First-principles data

## ordered CoCuIn₁.₅Al₁.₅ (space group Pm, monoclinic)
PBE results
mean nearest-neighbour (NN) distance of copper for a coordination number of 9: 2.666 angstrom